Formula	Symmetry	System	Theory	Result
intermetallic Ca$_2$Mg$_5$Y	I4/mmm	-	DFT-PBEsol	DOS within ~0.4 eV of E$_F$ 0.715 states/eV per atom
hafnium niobium sulfide Hf$_3$NbS$_8$	P$\bar{3}$m1	$\mathrm{S_{i}}^{×}$ defect, calculated in a cell of 36 atoms	r²SCAN+D3(BJ)	largest displacement magnitude among host-lattice atoms 1.037 Å
ordered Sn$_{0.875}$Ge$_{0.125}$O	P4mm	$\mathrm{Pb_{Sn}}$ defect (site 3 of 5), 1 out of 14	r²SCAN+rVV10	substitution energy 0.22 eV
intermetallic Ti$_4$AuAg	P4/mmm	$\mathrm{Au_{Ti}}^{×}$ defect (next to 4 Au and 8 Ti), calculated in a cell of 24 atoms	DFT-r2SCAN	average outward displacement of the defect's nearest neighbors 0.024 Å; largest displacement magnitude among host-lattice atoms 0.059 Å